Relaxed structures from a DFT study of N on O's site near the interface of SiO2 on the polar faces of Al0.25Ga0.75N

They can include metastable forms and reference structures, such as a clean host or a free molecule. Learned potentials proposed many of the starting structures, and made any amorphous part.

A periodic cell (Al40Ga118H12N151O145Si66, charge +1), relaxed in HSE06:
532
Lattice="11.0371 11.4701 0 -11.9201 11.4701 0 0.8757 -0.6175 24.9292" pbc="T T T"
N 2.29 8.847 0.447
N -3.438 18.574 0.434
N -2.983 7.177 0.496
N -9.16 8.835 0.457
N 4.599 11.03 0.564
N -6.857 11.07 0.604
N -2.076 4.139 0.676
N 3.287 5.735 0.703
N 0.149 6.453 0.698
N -6.049 7.932 0.702
N 5.43 7.896 0.679
N -2.486 15.626 0.734
N 5.804 16.353 0.747
N 2.87 17.178 0.725
N -0.25 17.909 0.72
N 1.026 3.386 0.831
N 7.76 10.265 0.78
N -5.668 16.342 0.751
N -1.168 21.011 0.81
N -1.12 1.093 0.894
N -0.729 9.568 0.851
N -3.695 10.324 0.86
N -10.033 11.886 0.857
N 1.425 11.886 0.872
N -1.558 12.61 0.936
N -4.69 13.377 0.887
N 6.775 13.366 0.891
N 0.603 14.861 0.868
N 3.698 14.15 0.958
N -7.791 14.165 0.959
Ga -3.445 5.396 1.248
Ga -1.193 7.716 1.244
Ga -7.375 9.3 1.233
Ga 4.087 9.283 1.22
Ga -1.615 19.162 1.212
Ga -0.332 4.697 1.325
Ga 1.9 7.04 1.271
Ga -4.255 8.509 1.319
Ga 7.226 8.466 1.261
Al -10.425 10.06 1.263
Al 1.044 10.07 1.295
Ga 6.33 11.537 1.327
Ga -8.183 12.313 1.335
Ga 3.296 12.305 1.308
Ga -3.883 16.846 1.347
Ga 1.511 18.505 1.287
Al 0.577 1.641 1.435
Ga 2.773 3.976 1.414
Al 5.006 6.159 1.387
Al 9.465 10.818 1.395
Ga -5.127 11.55 1.369
Ga -2.907 13.849 1.45
Ga 8.571 13.844 1.395
Ga 2.365 15.435 1.436
Ga -0.722 16.174 1.388
Al 4.593 17.637 1.384
Al -1.994 10.856 1.45
Al 0.147 13.125 1.472
Ga -6.02 14.614 1.523
Ga 5.469 14.636 1.513
N -3.441 5.445 3.236
N 1.968 7.01 3.249
N -1.206 7.721 3.216
N 7.165 8.461 3.218
N -7.369 9.227 3.227
N 4.108 9.211 3.21
N 1.102 9.98 3.204
N -1.65 19.176 3.19
N 0.656 21.447 3.183
N 0.617 1.636 3.299
N 2.801 3.997 3.346
N -0.311 4.689 3.271
N 5.005 6.202 3.274
N -4.317 8.484 3.263
N -2.033 10.796 3.318
N 9.432 10.776 3.271
N 6.329 11.54 3.279
N -5.146 11.559 3.313
N -8.197 12.322 3.294
N 3.285 12.316 3.281
N 0.183 13.113 3.331
N 8.536 13.864 3.336
N -0.744 16.16 3.312
N -3.887 16.904 3.278
N 4.57 17.686 3.282
N 1.538 18.481 3.263
N -2.946 13.874 3.375
N -6.015 14.671 3.422
N 5.47 14.67 3.42
N 2.372 15.464 3.366
Ga -1.143 20.965 3.842
Ga 1.02 3.43 3.933
Ga -2.087 4.2 3.915
Al 3.252 5.745 3.909
Ga 0.159 6.476 3.874
Ga -2.966 7.216 3.897
Al -6.053 7.986 3.872
Al 5.428 7.978 3.856
Al 2.383 8.753 3.883
Ga -0.697 9.498 3.869
Ga -3.818 10.271 3.925
Ga 7.654 10.258 3.895
Ga -6.906 11.018 3.929
Ga 4.573 11.011 3.912
Ga -9.98 11.793 3.868
Ga 1.511 11.794 3.882
Ga -1.591 12.587 3.949
Ga 9.876 12.576 3.909
Ga 3.685 14.116 3.95
Al -5.611 16.435 3.947
Al 5.883 16.441 3.924
Al 2.829 17.215 3.917
Ga -0.27 17.956 3.886
Ga -3.403 18.694 3.9
Al 1.943 20.23 3.883
Ga -4.713 13.337 3.988
Ga 6.771 13.329 3.954
Ga -7.81 14.124 3.952
Ga 0.601 14.901 3.962
Ga -2.516 15.67 3.959
N 3.231 5.752 5.806
N 0.186 6.448 5.843
N -2.955 7.243 5.846
N -6.063 8.024 5.779
N 5.418 8.02 5.765
N 2.405 8.735 5.804
N -0.702 9.51 5.812
N -9.985 11.806 5.811
N 1.498 11.807 5.823
N 9.876 12.571 5.843
N -5.597 16.439 5.828
N 5.886 16.44 5.815
N 2.794 17.223 5.815
N -3.396 18.713 5.843
N 1.962 20.208 5.806
N -1.148 20.976 5.789
N 0.993 3.438 5.862
N -2.037 4.208 5.86
N -3.855 10.308 5.877
N 7.622 10.299 5.851
N -6.881 11.007 5.887
N 4.598 11.001 5.873
N -1.6 12.58 5.875
N -4.73 13.308 5.914
N 6.751 13.3 5.888
N -7.81 14.118 5.885
N 3.673 14.113 5.885
N 0.557 14.911 5.885
N -2.476 15.682 5.889
N -0.254 17.922 5.851
Al -0.297 4.691 6.445
Al 1.926 6.979 6.419
Al 4.144 9.248 6.444
Ga 9.429 10.773 6.434
Ga 8.541 13.859 6.443
Al 1.49 18.452 6.423
Ga 0.61 21.498 6.445
Ga 0.612 1.617 6.459
Ga 2.775 3.956 6.453
Ga -3.397 5.459 6.513
Ga 5.007 6.247 6.504
Ga -1.175 7.74 6.458
Ga -4.303 8.504 6.498
Ga 7.174 8.504 6.493
Al -7.336 9.251 6.451
Ga 1.058 10.028 6.455
Ga -2.046 10.776 6.455
Al 6.325 11.55 6.472
Al -5.155 11.553 6.491
Ga -8.227 12.308 6.477
Ga 3.26 12.305 6.478
Ga 0.179 13.089 6.48
Ga -2.938 13.863 6.471
Ga -6.028 14.653 6.499
Ga 5.459 14.651 6.481
Ga 2.345 15.426 6.46
Al -0.731 16.166 6.463
Ga -3.841 16.933 6.526
Ga 4.574 17.715 6.503
Ga -1.616 19.214 6.459
N -0.295 4.664 8.326
N 1.931 6.96 8.319
N -0.735 16.136 8.342
N 1.49 18.43 8.323
N 0.647 1.574 8.4
N 2.809 3.917 8.385
N -1.201 7.769 8.402
N -7.3 9.229 8.362
N 4.18 9.227 8.356
N 1.068 10.09 8.417
N -2.039 10.764 8.386
N 9.438 10.762 8.368
N -5.16 11.575 8.383
N 6.32 11.572 8.367
N -8.25 12.353 8.429
N 3.233 12.351 8.429
N 0.21 13.045 8.418
N -2.942 13.853 8.383
N 8.536 13.851 8.361
N -6.057 14.696 8.445
N 5.426 14.694 8.434
N 2.371 15.387 8.391
N -1.643 19.239 8.401
N 0.623 21.56 8.407
N -3.442 5.441 8.462
N 5.06 6.244 8.492
N -4.344 8.48 8.459
N 7.134 8.479 8.453
N -3.884 16.913 8.471
N 4.621 17.714 8.493
Ga 0.118 6.459 8.931
Ga 2.384 8.758 8.913
Al -7.806 14.145 8.94
Al 3.679 14.143 8.937
Ga -0.322 17.933 8.938
Ga 1.94 20.23 8.911
Ga 1.03 3.387 9.027
Ga -2.062 4.161 9.008
Ga 3.275 5.682 9.028
Ga -3.819 10.28 9.003
Ga 7.66 10.28 8.993
Ga -6.918 11.038 9.021
Ga 4.564 11.037 9.017
Al -9.969 11.835 9.034
Al 1.516 11.835 9.043
Ga -1.609 12.568 8.976
Ga 9.866 12.567 8.959
Ga -4.713 13.377 9.027
Ga 6.768 13.376 9.012
Ga 0.594 14.859 9.039
Ga -2.502 15.635 9.023
Ga 2.838 17.153 9.03
Ga -2.964 7.236 9.1
Al -6.055 8.006 9.149
Al 5.424 8.006 9.147
Ga -0.7 9.534 9.075
Al -5.6 16.42 9.138
Al 5.881 16.418 9.131
Ga -3.406 18.709 9.103
Ga -1.144 21.007 9.07
N -7.834 14.192 10.776
N 3.647 14.191 10.773
N 1.918 20.157 10.845
N -2.045 4.103 10.918
N 0.156 6.485 10.852
N 2.361 8.686 10.85
N -3.784 10.291 10.917
N 7.696 10.29 10.908
N -1.62 12.585 10.875
N 9.857 12.583 10.86
N -2.486 15.576 10.931
N -0.285 17.958 10.858
N 0.991 3.306 10.97
N 3.204 5.72 11.01
N -2.944 7.241 11.038
N -6.949 11.021 11.01
N 4.533 11.02 11.005
N -9.934 11.852 10.982
N 1.549 11.854 10.992
N -4.666 13.384 10.971
N 6.814 13.382 10.959
N 0.551 14.778 10.982
N 2.764 17.192 11.011
N -3.385 18.713 11.04
N -6.135 8.079 11.137
N 5.345 8.079 11.135
N -0.651 9.578 11.071
N -5.605 16.4 11.095
N 5.874 16.399 11.092
N -1.093 21.049 11.066
Al 1.875 6.95 11.171
Al 1.436 18.422 11.17
Al 0.546 1.537 11.539
Ga -0.282 4.67 11.512
Ga -2.045 10.83 11.54
Ga 9.433 10.832 11.534
Ga -5.127 11.582 11.517
Ga 6.354 11.582 11.509
Ga -8.129 12.462 11.47
Ga 3.358 12.464 11.479
Al -2.897 13.837 11.548
Al 8.582 13.837 11.537
Ga -0.721 16.143 11.523
Ga 2.745 3.888 11.644
Ga -10.304 10.047 11.564
Ga 1.176 10.048 11.561
Al 0.107 13.008 11.552
Ga 5.382 14.549 11.575
Ga -6.1 14.551 11.582
Ga 2.31 15.359 11.646
Ga -3.316 5.405 11.656
Ga -1.147 7.735 11.73
Ga -4.259 8.541 11.679
Ga 7.22 8.543 11.678
Al -7.538 9.331 11.651
Al 3.944 9.333 11.654
Ga -3.759 16.878 11.664
Ga -1.588 19.208 11.732
Ga 4.974 6.217 11.792
Ga 4.534 17.687 11.794
O -6.832 13.488 13.042
O 4.643 13.481 13.037
O -8.805 9.728 13.105
O 2.701 9.73 13.112
O 0.237 0.944 13.153
H 2.795 3.775 13.168
O -0.094 5.151 13.245
H -0.935 7.849 13.248
O -0.206 12.413 13.165
O -2.602 13.607 13.238
O 8.881 13.608 13.226
H 2.366 15.25 13.169
O -4.985 11.397 13.285
O 6.497 11.403 13.277
O -0.538 16.628 13.255
H -1.379 19.326 13.251
O -2.778 5.263 13.37
O -3.946 8.919 13.444
O 7.53 8.925 13.442
O -3.224 16.743 13.381
O 4.988 6.062 13.619
O 4.54 17.535 13.621
O -2.396 11.044 13.72
O 9.086 11.047 13.707
Si -1.62 12.554 13.945
Si 9.862 12.557 13.935
Si -3.978 10.41 14.03
Si 7.503 10.418 14.024
Si -1.391 5.243 14.18
Si -1.836 16.72 14.19
Si 4.772 13.763 14.647
O 3.293 7.707 14.652
Si -8.478 9.288 14.687
Si 3.024 9.286 14.694
Si -6.702 13.763 14.651
O 2.844 19.182 14.651
O -5.531 14.906 14.793
O 5.942 14.906 14.786
O -7.106 10.081 14.916
O 4.401 10.064 14.934
Si 4.153 6.363 14.961
Si 3.705 17.838 14.964
O -1.307 4.004 15.207
O 3.008 5.235 15.222
O -1.378 6.551 15.171
O -8.173 14.197 15.169
O 3.301 14.198 15.161
O -1.753 15.48 15.218
O 2.563 16.708 15.228
O -1.821 18.027 15.183
O -0.838 1.463 15.468
O 6.938 10.493 15.549
O -1.284 12.935 15.476
O -4.556 10.476 15.551
O -6.288 12.503 15.56
O 5.185 12.504 15.558
O 1.167 3.236 15.672
O 0.721 14.709 15.67
Si 2.694 3.763 15.817
O -9.601 9.548 15.824
O 1.91 9.553 15.837
Si -6.097 10.932 15.846
Si 2.249 15.233 15.816
O -3.72 5.602 15.9
Si 5.396 10.938 15.857
O -4.154 17.065 15.918
Si -0.399 2.954 15.993
Si -0.842 14.427 15.998
Si -4.787 15.553 16.085
Si 6.686 15.56 16.076
O -6.425 6.578 16.332
O 5.062 6.57 16.329
Si -2.521 6.674 16.288
Si -2.96 18.145 16.303
O -2.814 8.274 16.523
O 8.648 8.27 16.542
O -0.523 9.647 16.677
O -3.769 14.489 16.748
O 7.706 14.497 16.737
O -1 21.14 16.672
Si 1.005 9.402 17.189
O -5.974 15.743 17.174
O 5.497 15.749 17.165
Si 0.528 20.87 17.174
O -6.566 10.578 17.343
O 2.952 3.838 17.388
Si -1.979 9.393 17.361
Si 9.473 9.402 17.37
O 4.937 10.594 17.361
O 2.507 15.295 17.388
O -0.842 3.06 17.559
O -2.837 10.748 17.633
O -1.281 14.528 17.567
Si 5.603 5.774 17.668
O -2.009 6.19 17.747
O 8.604 10.746 17.65
Si 5.151 17.246 17.67
O -2.441 17.664 17.762
O 0.624 19.417 17.935
O 1.135 7.962 17.968
Si -2.394 2.981 18.066
Si -2.831 14.442 18.076
O -10.031 10.541 18.244
O 1.465 10.554 18.255
O -4.558 6.287 18.503
O 6.931 6.285 18.504
O 4.399 5.661 18.728
O 3.938 17.128 18.723
Si 3.143 4.635 18.753
Si 2.681 16.103 18.75
Si -3.044 5.786 18.924
O -1.591 8.915 18.863
Si -6.52 11.016 18.893
Si 4.954 11.031 18.913
O -3.027 13.067 18.877
O 8.451 13.077 18.868
Si -3.482 17.253 18.93
O -2.044 20.402 18.873
O 1.853 5.566 19.035
Si -3.422 11.515 18.957
Si 8.04 11.533 18.972
O 1.376 17.026 19.014
O -2.882 4.176 19.062
O -7.401 12.367 19.101
O 4.05 12.366 19.119
O -3.314 15.642 19.075
O -4.993 11.391 19.172
O 6.472 11.427 19.211
Si 1.418 7.091 19.332
Si 0.929 18.552 19.298
O 3.424 3.44 19.789
O -7.009 9.739 19.787
O 4.48 9.738 19.799
Si -10.209 11.108 19.765
Si 1.272 11.105 19.778
O 2.956 14.914 19.797
O 2.136 1.185 19.962
O 1.666 12.659 19.976
O 2.161 19.298 20.027
O 2.633 7.826 20.111
Si -8.302 13.335 20.053
Si 3.148 13.339 20.069
Si -1.507 9.845 20.194
Si 9.966 9.876 20.195
O -0.251 10.848 20.21
O 11.22 10.881 20.199
O -2.558 6.494 20.289
O 0.116 6.918 20.303
O -2.785 10.811 20.271
O 8.684 10.832 20.286
O -3.017 17.957 20.311
O -0.356 18.393 20.305
Si -8.189 9.117 20.711
Si 3.316 9.139 20.756
O -9.305 10.28 20.816
O 2.192 10.295 20.833
Si -1.289 7.136 21.062
Si -1.759 18.645 21.063
O -1.448 8.724 21.335
O -1.893 20.227 21.34
O -7.531 13.389 21.471
O 3.897 13.381 21.496
O -6.102 11.247 22.124
O 5.303 11.216 22.097
O -7.797 8.666 22.23
O 3.721 8.735 22.309
O -1.371 6.473 22.576
Si 4.777 12.641 22.6
Si -6.654 12.667 22.585
O -1.869 18.043 22.604
N 6.659 8.613 23.063
O 5.301 4.228 23.217
O 1.569 7.353 23.231
O -5.316 8.647 23.191
O 4.961 15.715 23.207
O 0.006 4.284 23.292
O 2.746 4.802 23.312
O 8.12 8.54 23.282
O -5.438 13.472 23.339
O -0.405 15.823 23.31
O 2.361 16.153 23.346
O 1.166 18.792 23.251
O -1.238 1.902 23.367
O -2.689 4.075 23.377
O -4.065 6.269 23.411
O 5.959 13.419 23.384
O -1.74 13.463 23.4
O -4.556 17.574 23.402
O 1.531 0.819 23.486
O 4.721 6.684 23.521
Ga 6.018 10.348 23.483
O 1.074 12.379 23.532
O -3.001 15.809 23.5
O -2.735 8.344 23.587
Si 2.695 8.423 23.567
O 10.232 10.28 23.577
Ga -5.457 10.38 23.553
O -1.157 10.378 23.625
O -3.717 10.927 23.611
O 4.239 18.104 23.567
Si 2.322 19.847 23.552
Ga 1.161 5.617 23.666
Si -2.514 6.76 23.689
O -9.405 9.861 23.681
O 1.982 9.891 23.67
O 7.694 11.098 23.676
O -7.792 12.189 23.721
O 3.652 12.15 23.735
Ga 6.593 15.174 23.724
Ga 0.846 17.066 23.709
Si -2.946 17.531 23.666
Ga -0.216 0.526 23.847
Si -1.257 3.444 23.787
Si 4.184 5.152 23.836
Si 6.217 7.193 23.844
Ga -4.993 15.224 23.788
Si -5.314 7.242 23.857
Ga -0.671 12.085 23.89
Si -1.591 14.961 23.889
Si 3.803 16.553 23.854
Si -2.617 9.867 24.022
Si 8.725 9.928 23.955
Si -9.178 11.42 24.028
Si 2.25 11.438 24.046
H 1.92 2.754 24.737
H -0.342 20.473 24.719
H 0.096 9.049 24.761
H -3.846 12.72 24.793
H 7.605 12.706 24.797
H 1.509 14.226 24.774
H -6.849 13.563 24.876
H 4.682 13.572 24.875
